Calculated properties

gas-phase reaction Y(OEt)3 → Y(OEt)2 + OEt by PBE0-D3(BJ) (remark: not checked against measurements) → bond dissociation enthalpy at 298 K 430.7 kJ/mol, reaction entropy at 298 K and 1 bar 159 J/(mol K)